With r²SCAN, we obtain for a randomly mixed alloy of C₀.₉₆₉Si₀.₀₃₁ (Fd3̄m) an average C–C nearest-neighbor distance of 1.56 angstrom and an average C–Si bond length of 1.74 angstrom.

Calculations on Al_Mg in BaMg₅As₄ (P3̄m1) (Wyckoff position 2d (1/3, 2/3, 0.21)) with HSE yield a transition level ε(+/0) measured from the VBM of 1.37 eV and a transition level ε(+/0) measured down from the CBM of 0.02 eV.

Calculations on a dilute Au solute in hexagonal Mn3Sn (P63/mmc) with r²SCAN (remark: it replaces Sn; with a chemical potential of -0.16 eV for the replaced atom) yield a heat of solution with respect to the pure elemental solute of -0.56 eV.

Calculations on C_Bi in Ba₂MgBi₂ (Cmc2₁) (4a (0, 0.17, 0.73)) with r²SCAN+rVV10 with HSE06 band edges yield a ZPL energy for electron capture by the 0 charge state of 0.48 eV, a lattice reorganization energy λ (e⁻ capture, initial q = 0) of 0.40 eV, a mean phonon energy ħω for electron capture at q = 0 of 16 meV, a S (Huang–Rhys, lower bound) for e⁻ capture at q = 0 of 25.4 and a classical energy barrier to non-radiative electron capture by the defect in charge state 0 of 0.00 eV.

Calculations on Hᵢ in ordered ZnTe₀.₅Se₀.₅ (Cm) (optimal growth conditions for forming the defect) with r²SCAN+rVV10 with HSE06 band edges yield a defect formation energy of the +1 charge state for EF at the valence band edge of 1.23 eV, a defect formation energy of the 0 charge state for EF at the valence band edge of 2.72 eV and a defect formation energy of the -1 charge state for EF at the valence band edge of 3.35 eV.

Calculations on La on Sr's site in Sr7GeN6 (Pbcn) (site 8d at 0.2 0.39 0.12, in equilibrium with the phases into which the crystal would decompose) with r²SCAN with HSE06 band edges yield a defect formation energy of the +1 charge state for EF at the valence band edge of -1.34 eV and a defect formation energy of the 0 charge state for EF at the valence band edge of 0.80 eV.

With r²SCAN, we obtain for La₂Zn₂SbAsO₂ (001) (P4mm) (terminated by a half layer of Sb, with La beneath) a WF of 5.2 eV.

With r²SCAN+rVV10, we obtain for a neutral Te vacancy in Sb4SiTe7 (P-3m1) (site 2c at 0 0 0.22, Te-rich) a ΔM_tot of 0.0 Bohr magnetons.

With r²SCAN, we obtain for Zr₄GeP (112) (P4/mcc) (Zr-terminated, with Zr₂GeP beneath) an outward displacement of the outermost Zr atoms relative to the slab centre of -0.23 angstrom.

Calculations on Cu₂CdGeTe₂Se₂ (111̄) (C2) (CuSe-terminated, with CuTe beneath) with r²SCAN+rVV10 yield a WF of 5.4 eV.

Calculations on N_O in delafossite CuRhO₂ (R3̄m) with HSE yield a transition level ε(0/-) measured from the VBM of 0.68 eV and a transition level ε(0/-) measured down from the CBM of 1.57 eV.

Calculations on SrLaCuSe₃ (001) (Cmcm) (terminated by a half layer of SrCuSe, with Se beneath, from the bulk band edges) with r²SCAN+rVV10 yield an IP of 5.2 eV.